interstitial C in the subsurface region of the Si-terminated C49 TiSi2(021) surface, axes a < c < b, 1.2 C atoms/nm², most stable site 2.37 to 4.73 Å deep; rev-vdW-DF2 (remark: the real surface would probably be partly covered by its own adatoms); height of C above the clean surface's top atoms: -4.25 Å; distance from C to the nearest Si: 1.89 Å; distance from C to the nearest Ti: 1.99 Å; Bader charge of C: -2.36 e
In_As point defect near the HfO2/In-terminated InAs(001) heterointerface, 5.0 Å into the InAs from interface 2, the lower cation-terminated (001) face of InAs against HfO2, at a site bonded to 4 In; HISS (remark: one site in one model; one charge is only metastable; includes a wider rearrangement of the stack; the same calculation in HSE06 missed its lab check); transition level above valence band of InAs (+3/+2): -0.06 eV
magnesium oxide (MgO), v_Mg-Al_Mg associate, charge +1, spin 1, about C2v symmetry, nucleus: O with 6 Mg at 2.08 to 2.14 Å, 2.95 Å from the atom with the most spin, mean of 4 alike; r²SCAN on HSE06 geometries; quadrupole coupling eQVzz/h of ¹⁷O: -0.68 MHz; net spin on the atom (in its Voronoi cell): 0.033 electrons
Ni segregated at the Σ5 (310)[001] symmetric tilt grain boundary in fcc Al, area per solute atom of 1.01 nm²; r²SCAN (remark: not checked against measurements; may depend on the cell's size); free-surface segregation energy from a substitutional site in bulk Al (negative if bound) (solute at its most stable site on either fracture surface): -0.16 eV
hydroxylated hexagonal La2O3(0001) with a surface OH concentration of 10.0 × 10¹⁴ cm⁻², reaction OH* + AcOH → OAc* + H2O (surface group's replacement), lateral cell area of 1.20 nm²; HSE06-D3(BJ)//r²SCAN+rVV10 (remark: not checked against measurements; the product isn't quite the equation's); reaction energy (from the separated reactants to the separated products): -0.88 eV; reaction energy (from the separated reactants to the adsorbed products, before desorption): -1.29 eV; desorption energy of the gaseous product: 0.42 eV
amorphous In-Ga oxide (In:Ga = 2:1), O atom (bonded to 3 In and 1 Ga; 3.72 Å from the defect) at interstitial H (charge +1; as a hydroxyl; nearest metals In at 2.5 Å, In at 2.7 Å, Ga at 2.7 Å, In at 2.7 Å and In at 2.9 Å); r²SCAN (remark: such values missed their lab check; a learned potential made the glass); quadrupole coupling C_Q of ¹⁷O: -2.63 MHz; field-gradient asymmetry η: 0.31
wurtzite AlN in P63mc, Ru on Al's site, charge -2, spin 3/2, about C3v symmetry, nucleus: Ru with 4 N at 2.16 to 2.21 Å, part of the defect and with the most spin; DD-PBE0 on HSE06 geometries (remark: not checked against measurements); quadrupole coupling eQVzz/h of ¹⁰¹Ru: 10.6 MHz
alpha-alumina, Zr_Al-Si_Al associate, charge +1, spin 1/2, about C1 symmetry, nucleus: O with 4 Al at 1.89 to 1.99 Å, 3.05 Å from the atom with the most spin; HSE (remark: this charge is never the stable one); net p spin on the atom (in its PAW sphere): 0.004 electrons
α-cristobalite SiO2(101) at a coverage of 4.9 F/nm², one impact of a neutral 50 eV Ar atom, impinging along the normal, aimed 0.1 Å from the highest Si, with the line 0.72 Å from an F atom 1.3 Å over the top and 0.10 Å from an Si atom 0.1 Å under the top, surface at 0 K; RPBE on r²SCAN geometries (remark: not checked against measurements; one trajectory, not a mean); lasting energy change (of the relaxed slab and whatever left it, at rest, over the untouched slab and the free projectile): 4.10 eV
NiCl2(10-14) carrying one additional NiCl2 formula unit, reaction Ni* + NMe3(g) → Ni(NMe3)* at the added Ni atom (originally bonded to 4 Cl), A = 1.44 nm² per surface cell; rev-vdW-DF2//r²SCAN+rVV10 (remark: not checked against measurements); reaction energy of the ligand's uptake: -1.84 eV
hexagonal tantalum nitride (TaN) in P-6m2, #187, unsupported (0001) film with a thickness of 1.3 nm, made, thickness 9 atomic layers, two Ta-terminated surfaces, plus an ordered top-side F adlayer, areal density 6.7 at./nm², T = 300 K, I ∥ [11-20]; PBEsol + non-self-consistent spin-orbit coupling on rescaled r²SCAN geometries (remark: not checked against measurements; a slightly lower magnetic state may exist; for the clean film: functionals differ widely on its moments); ratio to the clean film's ballistic conductance (along the same crystal direction): 0.564
surface-hydroxylated m-HfO2(001) (7.6 OH_br/nm²), N atom (in C11H24N3Zr; bonded to 2 C and Zr) of reacted ZrCp(NMe2)3 (turned into C11H24N3Zr (with H from the slab, on Hf and O)), 0.95 nm⁻² coverage; r²SCAN ΔSCF on r²SCAN+rVV10 geometries (remark: not checked against measurements; other products may be lower); core-level N 1s binding-energy shift (relative to N bonded to 2 C and Zr in gaseous ZrCp(NMe2)3, a mean over 3 such atoms): -0.21 eV; initial-state part of the N 1s shift (relative to N bonded to 2 C and Zr in gaseous ZrCp(NMe2)3, a mean over 3 such atoms): 0.75 eV; final-state (screening) part of the N 1s shift (relative to N bonded to 2 C and Zr in gaseous ZrCp(NMe2)3, a mean over 3 such atoms): -0.96 eV
clean Co(0001), surface Co atom (bonded to 9 Co, and to N of the adsorbate; 0.2 Å above the adsorbate-free surface's top heavy atom) beside intact adsorbed NH3, 1.19 nm⁻² coverage; r²SCAN+rVV10; shortest bond length Co-Co: 2.49 Å; longest bond length Co-Co: 2.52 Å; bond length Co-N (to the adsorbate): 2.09 Å
gas-phase dissociation SnF(hmds)⁻ → Sn(hmds)⁻ + F, hmds: bis(trimethylsilyl)amido; ωB97M-V//ωB97X-D3(BJ) (remark: not checked against measurements); dissociation energy at 0 K: 5.26 eV
ceria (CeO2) in Fm-3m, interstitial B; r²SCAN with HSE06 band edges + a polaron self-interaction correction (remark: a lower state may be missing); zero phonon line (hole capture at charge +2): 2.91 eV; relaxation energy (hole capture at charge +2): 0.63 eV; mean phonon energy (hole capture at charge +2): 66 meV; lower bound on the Huang Rhys factor (hole capture at charge +2): 9.5; classical barrier to nonradiative capture (hole capture at charge +2): 2.07 eV; emission width at 300 K (hole capture at charge +2): 0.52 eV
Mg-Hf co-doped wurtzite AlN with 8.33% Mg and 8.33% Hf on the cation sites, ε = -2% (biaxial), (0001) film, Al40Mg4Hf4N48 SQS supercell, collective wurtzite-to-wurtzite inversion via the layered-hexagonal geometry; r²SCAN+rVV10; volume per cation site (at the transition state): 19.22 Å³; c/a ratio (at the transition state): 1.479; calculated band gap (at the transition state): 2.39 eV
SiH3N(CH3)2 adsorbed on silicon-terminated Mo3Si(110) after deposition of 8.9 at./nm² of silicon, lateral cell area: 1.35 nm²; rev-vdW-DF2 (remark: this method missed its lab check on clean surfaces; it binds differently on the clean surface); change in adsorption energy from the clean surface (positive if weaker): 1.33 eV
gaseous VH(NHMe)3⁻, anion of: hydridotris(methylamido)vanadium; ωB97M-V//ωB97X-D3(BJ); ground-state spin multiplicity: 3
Ni2Al3 in P-3m1, D513 structure, in tension along [2-1-10], other stresses relaxed; r²SCAN (remark: not checked against measurements; approximate; only a few wavevectors were tested); true stress at the first instability (by a soft phonon): 25.0 GPa; engineering tensile strain at the first instability: 15.6 %
anatase TiO2 (I41/amd) with Si on 6.25% of the Ti sites (1.8×10²¹ cm⁻³), periodic array of neutral dopants, at the undoped r2SCAN lattice, no spin-orbit coupling; r²SCAN (remark: the same calculation in HSE06 missed its lab check; other states lie between the host-like edges); calculated change in the band gap on doping (between the host-like band edges): 0.007 eV
tetragonal niobium arsenide (NbAs) in I41md, #109, unsupported (001) film with a thickness of 2.95 nm, made, 20 at. layers, dissimilar faces, top Nb-term. with ordered H(ads), 8.3 at./nm², T = 300 K, I ∥ lower-conductance in-plane <100>, atomic-sphere-projected; r²SCAN (remark: magnetic here, unlike the bulk, perhaps spuriously; its moments are unsure; functionals differ widely on its moments; not relaxed again in its lowest spin state; another spin state competes); share of the ballistic conductance (layer 6 from the top, As): 0.9 %; share of the ballistic conductance (layer 7 from the top, Nb): 5.5 %; share of the ballistic conductance (layer 8 from the top, As): 0.6 %; share of the ballistic conductance (layer 9 from the top, Nb): 3.7 %; share of the ballistic conductance (layer 10 from the top, As): 0.7 %; share of the ballistic conductance (layer 11 from the top, Nb): 4.7 %
Ru(0001), with a full layer of H in fcc hollows, S atom (bonded to 2 O, and to 2 Ru of the surface) of intact adsorbed SO2, coverage 0.99 per nm²; RPBE ΔSCF on r²SCAN+rVV10 geometries (remark: not checked against measurements; a bond of the surface opens); core-level S 2p3/2 binding-energy shift (relative to S bonded to 2 O in gaseous SO2, after adding the adsorbate-free surface's work function): -4.71 eV
tetragonal dititanium nitride (Ti2N) in P42/mnm, #136, brittle cleavage parallel to the (101) crystallographic plane, anti-rutile-type structure, cut between atomic planes 1.05 Å apart, with Ti outermost on both sides; r²SCAN+rVV10 on r²SCAN geometries (remark: not checked against measurements; r2SCAN probably overstates the clean faces' magnetism); relaxed work of separation (both faces together, in the 1×1 cell): 5.61 J/m²; rigid work of separation (both faces together, unrelaxed): 5.97 J/m²; peak traction (in rigid separation, estimated at r2SCAN's peak opening): 39.8 GPa
a-InZnO (In:Zn = 1:2), O atom (bonded to 2 In and 2 Zn at 1.99 to 2.29 Å), undefected host, quenched structure no. 6; r²SCAN with semicore states (remark: such values missed their lab check; a learned potential made the glass; the sign means little, as η is near 1); quadrupole coupling C_Q of ¹⁷O: 0.79 MHz
O diffusion along the Ru(0001)/Ti-terminated TiN(111) coincidence interface, surface cell ratio 16:13, misorientation 13.9°, ε1 = 0.3% and ε2 = 0.3% in TiN; GGA-PBEsol (remark: the same calculation in r2SCAN missed its lab check; an idealized interface); activation energy including any defect formation (along [2-1-10]): 1.78 eV; activation energy including any defect formation (along [01-10]): 1.78 eV; activation energy in the easiest direction minus the bulk's: 0.74 eV; activation energy in the easiest direction minus the bulk's, plus the segregation energy: -2.99 eV
product complex for the gas-phase ligand-exchange reaction WO2(CH3)Cl + Al(CH3)3 → WO2(CH3)2 + Al(CH3)2Cl, multiplicity = 1; r²SCAN-D4//ωB97X-D3(BJ) (remark: not checked against measurements); enthalpy at 298 K relative to the separated reactants: -169.0 kJ/mol
4H-silicon carbide, O_i-C_i associate, spin state with total moment 0 μB for defect charge +2 and 1 μB for defect charge +1; HISS (remark: from an extrapolated curve; such barriers missed their lab check, and real ones can be far lower); classical capture barrier from the configuration-coordinate curves (electron capture at charge +2): 2.33 eV
diffusion of the pair of substitutional Mg and a vacancy on Si sites along the coincidence interface of tetragonal MoSi2(110) with Ti-terminated TiN(111), surface cell ratio 4:9, misorientation 0.1°, ε1 = 0.9% and ε2 = 0.6% in TiN; r²SCAN (remark: this method missed its lab check; an idealized interface; may be too low, as the bulk's cell is small); migration barrier in the easiest direction minus the bulk's, plus the segregation energy: -0.33 eV
Si0.5Ge0.5(100)-(2×1):Cl surface with one Cl bonded to each dimer atom, one impact of a neutral 50 eV Ar atom, incident at 75° from the normal, on a line that passes 1.85 Å from Cl 1.9 Å above the top and 1.08 Å from Cl 2.0 Å above the top, slab at 0 K, at the moment of the greatest force on the projectile; r²SCAN molecular dynamics (remark: one trajectory, not a mean); force on the projectile: 16.5 eV/Å; distance from the projectile to the nearest Cl atom: 1.87 Å; depth of the projectile (below the host's highest atom, negative above it): -2.86 Å; kinetic energy of the projectile: 40.54 eV
one H2O molecule on free-standing graphene with a trivacancy; RPBE-D3(0) on r²SCAN+rVV10 geometries (remark: r2SCAN+rVV10 missed its lab check on the few such cases measured; bonds of the sheet break open; one such state, which may not be the lowest); energy relative to the free gas (dissociated and chemisorbed): -3.24 eV
*N2H4 → *NH2NH + *H on PF3*-precovered Rh(111), 3.0 PF3* nm⁻², lateral cell area: 1.01 nm²; rev-vdW-DF2 (remark: this method missed its lab check on clean surfaces' barriers; any barrier to entering the layer is left out); energy of the transition state relative to the gas-phase reactant: -0.85 eV
zero-bias junction of FE Hf0.5Zr0.5O2(001) (Pca2_1) with Nb-terminated NbN(111) on both sides, 8 cation planes thick, ordered alloy, rock-salt NbN strained to fit the film, abrupt single-domain model, polarization counted from cubic fluorite, polarized from bottom to top, with one O moved from the film's outermost layer into the electrode at the top interface, one per 79 Å², neutral cell; RPBE on r²SCAN+rVV10 geometries (remark: the same calculation in r2SCAN+rVV10 missed its lab check; an electrode reconstructed; includes a change in the film far from the defect); energy to move that O into the electrode: 2.19 eV